Simulation summary

compound & case & theory & remark & reactive adsorption energy E$_{ads}$ vs. gas-phase adsorbate (more negative = stronger binding) [eV] \\
\hline
SiH$_{4}$ on GaN(0001) with 0.75 F per top Ga atom & coverage 0.95 per nm², reacted: split into SiH3 (on F) and H (on Ga), 1 Si-H bond opened & HSE06-D3//r²SCAN+rVV10 & not checked against measurements; the slab has an unscreened polarization field; other products may be lower & -1.48 \\
SiHCl3 adsorbed on amorphous InGaZnO4 with 6.9 OH per nm² & coverage 0.86 per nm², reacted: split into SiHCl2 (on O) and Cl (on Ga), 1 Si-Cl bond opened & rev-vdW-DF2//r²SCAN+rVV10 & not checked against measurements; one small patch, and a learned potential made the glass; the surface is metastable, as it has a lower form; other products may be lower & -1.91 \\
HBr adsorbed on fluorinated bixbyite In2O3(111), with 3.4 bridging F per nm² & coverage 0.56 per nm², reacted: split into Br (on In) and H (on O), 1 Br-H bond opened & HSE06-D3//r²SCAN+rVV10 & not checked against measurements; other products may be lower & -2.07 \\
SnCl$_{4}$(ads) on clean W(110) & coverage 0.88 per nm², reacted: split into Sn (on W) and 4 × Cl (on W), 4 Sn-Cl bonds opened & rev-vdW-DF2 & the same calculation in r2SCAN+rVV10 missed its lab check & -7.68 \\
hexafluorobutadiene adsorbed on fluorinated monoclinic HfO2(001), with 7.6 bridging F per nm² & coverage 0.95 per nm², reacted: split into C4F5 (on Hf and O) and F (on Hf), 1 C-F bond opened & HSE06-D3//r²SCAN+rVV10 & not checked against measurements; one of several forms of this termination; the surface is metastable, as it has a lower form; other products may be lower & -2.02 \\
CH$_{2}$(ads) on clean Rh(111) & coverage 1.01 per nm², reacted: split into CH (on Rh) and H (on Rh), 1 C-H bond opened & RPBE & the same calculation in r2SCAN+rVV10 missed its lab check; other products may be lower & -4.32 \\
HfCl$_{4}$ adsorbed on Ge(100)-(2×1) with one OH and one H per dimer, all OH on the same side of the row & coverage 0.78 per nm², reacted: split into HfOHCl3 (with OH from the surface, on O) and Cl (on Ge), 1 Hf-Cl bond opened & r²SCAN+rVV10 & not checked against measurements; other products may be lower & -1.74 \\
SiH$_{2}$Cl$_{2}$(ads) on clean Cu(100) & coverage 0.99 per nm², reacted: split into SiH2Cl (on Cu) and Cl (on Cu), 1 Si-Cl bond opened & vdW-DF2 & the same calculation in r2SCAN+rVV10 missed its lab check; other products may be lower & -0.47 \\
atomic H adsorbed on amorphous SiO2 with 2.1 OSiMe3 and 2.1 OH per nm² & coverage 0.69 per nm², reacted: CH4 (with CH3 from the surface, unbound) & HSE06-D3//r²SCAN+rVV10 & not checked against measurements; one small patch, and a learned potential made the glass; the surface is metastable, as it has a lower form; other products may be lower & -0.84 \\
MoOCl$_{4}$/NiSi(010), clean surface, Pnma setting (b shortest) & coverage 0.89 per nm², reacted: split into MoOCl3 (on Ni and Si) and Cl (on Si), 1 Mo-Cl bond opened & vdW-DF2 & not checked against measurements; the thin slab distorts; the surface is metastable, as it has a lower form; other products may be lower & -3.00 \\
SiH$_{3}$ adsorption complex on Si$_{0.5}$Ge$_{0.5}$(100)-(2x1) at an hydrogen coverage of one atom per dimer atom & coverage 0.82 per nm², reacted: SiH4 (with H from the surface, unbound) & rev-vdW-DF2//r²SCAN+rVV10 & not checked against measurements; one random arrangement of the alloy; other products may be lower & -1.13 \\
Ga(NMe2)3 adsorbed on hydroxylated β-Ga2O3(010), with 5.8 terminal OH and 5.8 bridging OH per nm² & coverage 0.73 per nm², reacted: GaC6H19N3 (with H from the surface, on Ga and O) & HSE06-D3//r²SCAN+rVV10 & not checked against measurements; counts from the monomer, though the vapour can be largely dimers; other products may be lower & -2.55 \\
HBr adsorbed on bare Ta(110) & coverage 0.81 per nm², reacted: split into Br (on Ta) and H (on Ta), 1 Br-H bond opened & vdW-DF2 & the same calculation in r2SCAN+rVV10 missed its lab check; other products may be lower & -3.17 \\
SiHMe3 adsorbed on bare Co(0001) & coverage 1.19 per nm², reacted: split into SiC3H9 (on Co) and H (on Co), 1 Si-H bond opened & rev-vdW-DF2 & the same calculation in r2SCAN+rVV10 missed its lab check; other products may be lower & -1.28 \\
C$_{2}$H$_{2}$(ads) on a-Al$_{2}$O$_{3}$, OH site density 7.2 /nm² & coverage 0.90 per nm², reacted: C2H3O (with OH from the surface, on Al) & ωB97M-V//r²SCAN+rVV10 & not checked against measurements; one small patch, and a learned potential made the glass; the surface is metastable, as it has a lower form; other products may be lower & -0.67 \\
HBr(ads) on clean Ru(0001) & coverage 0.99 per nm², reacted: split into Br (on Ru) and H (on Ru), 1 Br-H bond opened & r²SCAN+rVV10 & this method missed its lab check; other products may be lower & -2.94 \\
clean beta-phase Si$_{3}$N$_{4}$(0001) substrate after CH$_{4}$ adsorption & coverage 0.67 per nm², reacted: split into CH3 (on Si) and H (on N), 1 C-H bond opened & RPBE-D3//r²SCAN+rVV10 & not checked against measurements; the surface is metastable, as it has a lower form; other products may be lower & -1.63 \\
CF$_{2}$ adsorbed on a bare AlN(10$\bar{1}$0) slab & coverage 1.08 per nm², reacted: split into CF (on Al and N) and F (on Al), 1 C-F bond opened & ωB97M-V//r²SCAN+rVV10 & not checked against measurements; other products may be lower & -4.90 \\
GaMe3 adsorbed on Si(100)-(2×1), with one F on each dimer atom & coverage 0.85 per nm², reacted: split into GaC2H6 (on Si) and CH3 (on Si), 1 Ga-C bond opened & HSE06-D3//r²SCAN+rVV10 & not checked against measurements; other products may be lower & -1.16 \\
BCl$_{3}$ adsorption on fluorinated rutile-phase SnO$_{2}$(110) (4.7 F_t and 4.7 F_br per nm²) & coverage 0.78 per nm², reacted: split into BFCl2 (with F from the surface, unbound) and Cl (on Sn), 1 B-Cl bond opened & ωB97M-V//r²SCAN+rVV10 & not checked against measurements; depends on the slab's thickness; other products may be lower & -1.32 \\
SiHCl$_{3}$-adsorbed hydroxylated bixbyite Y$_{2}$O$_{3}$ (111) surface, 3.1 bridging OH groups/nm² & coverage 0.52 per nm², reacted: split into SiHCl2 (on O) and Cl (on Y), 1 Si-Cl bond opened & HSE06-D3//r²SCAN+rVV10 & not checked against measurements; other products may be lower & -3.72 \\
Si$_{2}$Cl$_{6}$ adsorbed on a bare InP(110) slab & coverage 0.68 per nm², reacted: split into Si2Cl5 (on P) and Cl (on In), 1 Si-Cl bond opened & ωB97M-V//r²SCAN+rVV10 & the same calculation in r2SCAN+rVV10 missed its lab check; other products may be lower & -1.87 \\
HF adsorbate on hydroxylated hexagonal wurtzite ZnO(10$\bar{1}$0) with surface densities of 3.0 nm⁻² terminal OH, 3.0 nm⁻² bridging OH and 3.0 nm⁻² H$_{2}$O & coverage 0.75 per nm², reacted: split into F (unbound) and H (on O), 1 F-H bond opened & RPBE-D3//r²SCAN+rVV10 & not checked against measurements; other products may be lower & -0.79 \\
SiH$_{4}$ on a (2×2)-O overlayer at fcc hollows on Ir(111), θ_O = 1/4 ML & coverage 0.98 per nm², reacted: split into SiH2 (on Ir and O) and 2 × H (on Ir), 2 Si-H bonds opened & r²SCAN+rVV10 & not checked against measurements; other products may be lower & -2.61 \\
SF$_{6}$ on hydroxylated h-La$_{2}$O$_{3}$(0001) (10.0 OH/nm²) & coverage 0.83 per nm², reacted: split into SF4 (unbound) and 2 × F (on La), 2 S-F bonds opened & HSE06-D3//r²SCAN+rVV10 & not checked against measurements; one of several forms of this termination; the surface is metastable, as it has a lower form; other products may be lower & -1.74 \\
SiH2(NHtBu)2 adsorbed on Mo(110), with half a layer of O in threefold hollows (2×1) & coverage 0.55 per nm², reacted: split into SiC8H21N2 (on O) and H (on Mo), 1 Si-H bond opened & rev-vdW-DF2 & not checked against measurements; other products may be lower & -2.20 \\
OH adsorbed on 4H-SiC(0001), with one OH on each top Si atom & coverage 1.02 per nm², reacted: OH2 (with H from the surface, unbound) & RPBE-D3//r²SCAN+rVV10 & not checked against measurements; an idealized termination; other products may be lower & -0.73 \\
SiH$_{2}$Cl$_{2}$ on the hydroxylated ($\bar{1}$11) facet of monoclinic-phase ZrO$_{2}$ bearing 4.5 bridging OH nm⁻² & coverage 0.75 per nm², reacted: split into SiH2 (on O) and 2 × Cl (on Zr), 2 Si-Cl bonds opened & rev-vdW-DF2//r²SCAN+rVV10 & not checked against measurements; other products may be lower & -1.59 \\
trisilylamine adsorbed on bare MgO(100) & coverage 0.71 per nm², reacted: 2 of its Si on 1 O, its N on 1 Mg, 3 of its H on 1 Mg, rearranged, and in the adsorbate 1 Si-H bond opened and 1 Si-H bond formed & RPBE-D3//r²SCAN+rVV10 & not checked against measurements; other products may be lower & -1.44 \\
BuNH2 adsorbed on TiN(111), with a full layer of O in the places of the next N, and H on one O in three & coverage 1.08 per nm², reacted: C4H12N (with H from the surface, unbound) & rev-vdW-DF2 & not checked against measurements; an idealized termination; other products may be lower & -1.15 \\